{"formula": "RbCuPuCl5", "sg": "C2/c", "xc": "r2SCAN+rVV10", "nearest neighbours (Cu–Cl) [Å]": 2.29, "nearest neighbours (Pu–Cl) [Å]": 2.71, "nearest neighbours (Rb–Cl) [Å]": 3.16}